r²SCAN run on La2SbTe3 (P4/nmm), (1 0 0) surface, 8.8 Å film finished: electron affinity = 4.37 eV
TM run on Nb3Ru4V (P4/mmm), neutral vanadium vacancy (Vac_V), 32-atom cell, from the pure elements (remark: doubtful: it includes the strain energy of another functional's geometry) finished: formation energy = 2.57 eV
r²SCAN run on BiMg3O15Ti5 (P1), middle pair (remark: doubtful: the cell, or its vacuum, may be too small for this result) finished: interaction energy of the pair (negative for attraction) = -0.343 eV
HISS run on Ba2CuPPd6 (R-3m) finished: density of states within about 0.2 eV of the Fermi level = 0.129 states/eV per atom
optB86b-vdW run on GeMnSc (P4/nmm) finished: density of states within about 0.2 eV of the Fermi level = 0.699 states/eV per atom, spin polarisation near the Fermi level = -17.77 %, largest spin moment on one atom = 2.082 μB
PBEsol run on YPt2Si (Pnma), (100) surface, 10.9 Å film finished: density of states within about 0.2 eV of the Fermi level = 0.604 states/eV per atom
r²SCAN run on CdSn4Te5 (I4/mmm), (0 0 1) surface, 15.5 Å film finished: density of states within about 0.2 eV of the Fermi level = 0.126 states/eV per atom
EAM (force field) run on Au2Cu3Pt2 (P-1), (1 0 0) surface, 8.1 Å film finished: surface energy = 1.87 J/m²
r²SCAN run on Al2NiPb2Pd (P-4m2) finished: density = 8.848 g/cm³, mean distance to the nearest neighbour = 2.646 Å, mean distance from Ni to its 8 nearest neighbours = 2.646 Å, mean distance from Pd to its 8 nearest neighbours = 2.721 Å
HSE06+D3 run on Sb2SSe2 (R-3m), sheet, 1 layer finished: electron affinity = 4.73 eV
r²SCAN run on ordered Mg0.4Cd0.6Te (C2) finished: lattice constant a = 14.56 Å, lattice constant b = 6.518 Å, lattice constant c = 10.30 Å, density = 4.913 g/cm³, mean distance to the nearest neighbour = 2.807 Å, β of the conventional cell = 134.9 °
PBEsol run on Ca2GaPt4Si3 (P-4m2) finished: density of states within about 0.4 eV of the Fermi level = 0.496 states/eV per atom
HSE06 run on MgPd4Sn2Y (R-3m), (11-20) surface, 4.6 Å film finished: work function = 3.52 eV
HISS run on CoAlCl6, sheet finished: ionization energy = 9.15 eV
r2SCAN+SOC run on Ga5InSr5 (P-6m2), neutral Sr self-interstitial (Sr_i), 33-atom cell finished: density of states within about 0.4 eV of the Fermi level = 0.446 states/eV per atom
HISS run on Ta8Zn, (110) film, about 14 Å thick, with Ti for the outermost Ta (remark: doubtful) finished: work function = 3.78 eV